Simulation summary

An O atom (bonded to 1 In, 1 Ga and 2 Zn; 3.25 Å from the defect) at interstitial H (charge -1; as a hydroxyl; nearest metals In at 2.5 Å, Ga at 2.6 Å, Ga at 2.7 Å, In at 2.8 Å and Ga at 2.9 Å) in amorphous InGaZnO4 was studied in HSE06 on r²SCAN geometries (remark: such values missed their lab check; a learned potential made the glass; metals trap two of the electrons, and in HSE06 such forms are almost never as stable as charge +1), where its quadrupole coupling C_Q of ¹⁷O equals 2.54 MHz.